First-principles data

Crystal, System, Functional, Remark, Computed mean energy of the majority-spin Re d level in the gap relative to the VBM [eV], Computed onset of the majority-spin Re d-derived gap states above the VBM [eV], Computed upper edge of the majority-spin rhenium d level in the band gap above the valence-band maximum [eV], Filling of the majority-spin Re d level in the gap [%], Re character of the majority spin in-gap Re d level [%]
2H-WSe2 (P63/mmc) substitutionally doped with rhenium to 3.2×10²⁰ cm⁻³ (2% of the tungsten sites), "bulk layered, fixed cell of the undoped crystal (r2SCAN+rVV10), periodic neutral dopants, C2v site, SOC excluded", TASK on r2SCAN+rVV10 geometries, "not checked against measurements; another form is close in energy, and other methods may prefer it", 0.91, 0.88, 0.93, 100, 33